Computed values

With r2SCAN, we obtain for NaHgGaF6 (P-31c) a calculated minimum vertical band gap in the presence of SOC of 3.40 eV.
Calculations on Cs2PtI4Br2 (I4/mmm) with r2SCAN+rVV10 yield a calculated minimum vertical band gap in the presence of SOC of 0.62 eV.
Calculations on NaGaTeS (I212121) with r2SCAN+rVV10 yield a calculated minimum vertical band gap in the presence of SOC of 2.52 eV.
With r2SCAN+rVV10, we obtain for TlMgBr2Cl (P4/mmm) a calculated minimum vertical band gap in the presence of SOC of 3.52 eV.
Calculations on KTl2SbCl6 (R3) with r2SCAN+rVV10 yield a calculated minimum vertical band gap in the presence of SOC of 3.17 eV.
Calculations on PbTcO4I (C2/m) with r2SCAN+rVV10 yield a calculated minimum vertical band gap in the presence of SOC of 1.35 eV.
Calculations on NaAgPbF6 (P4_2nm) with r2SCAN yield a calculated minimum vertical band gap in the presence of SOC of 0.91 eV.
With r2SCAN+rVV10, we obtain for CsAu2AsSe4 (I222) a calculated minimum vertical band gap in the presence of SOC of 0.94 eV.
With r2SCAN+rVV10, we obtain for KHgSbSe3 (P2_1/m) a calculated minimum vertical band gap in the presence of SOC of 1.40 eV.
Calculations on BiScO3 (P2_1/c) with r2SCAN yield a calculated minimum vertical band gap in the presence of SOC of 3.06 eV.
Calculations on Li4PdHfO6 (C2) with r2SCAN yield a calculated minimum vertical band gap in the presence of SOC of 2.30 eV.
Calculations on PbMg3(CO3)4 (R32) with r2SCAN yield a calculated minimum vertical band gap in the presence of SOC of 4.24 eV.